Computed values

crystal & system & theory & remark & result \\
\hline
the gas-phase dissociation Si(NMe2)(OMe)2 → Si(OMe)2 + NMe2 & - & B2GP-PLYP-D3(BJ)//ωB97X-D3(BJ) & not checked against measurements & ΔE$_{diss}$(0 K) 1.96 eV \\
interstitial Rh in amorphous Si$_{3}$N$_{4}$ & q = +1, E$_{F}$ = E$_{g}$/2 above the VBM, average of the lowest-energy sites of all cells & PBEsol on r2SCAN geometries & not checked against measurements; a learned potential made the glass; the guest binds to a flaw of the glass in some cells & dissolution energy relative to bulk Rh 1.84 eV; E$_{sol}$ (ref. free Rh atom) -4.83 eV \\